DFT results

## Sr2In in P31m, Mg_In (6-fold site), 1 in every 9 substituted
r²SCAN results
substitution energy: 1.49 eV

## Sc2Pd2Sn in P4/mbm, Sb_Sn, 1 in every 6 substituted
HSE results
remark: doubtful
substitution energy: -0.22 eV

## VTaC2 in P3, Mo_Ta (site 3 of 3), 1 in every 9 substituted
r2SCAN+SOC results
substitution energy: 0.60 eV

## Zr2Ta2MoC5 in Cm, Sn_Ta (site 1 of 2), 1 in every 6 substituted
GGA-PBEsol results
substitution energy: 5.56 eV